Computed values

InP3O9 [Cc] by HSE → theoretical least direct gap 6.62 eV, theoretical band gap with spin-orbit coupling 6.62 eV [experiment: InP3O9 (phase not stated): band gap = 5.6 eV]